Simulation summary

Compound	Space group	Method	Electron effective mass [m_e]
HfSn2S5Se	P3m1	r2SCAN+D3(BJ)	0.51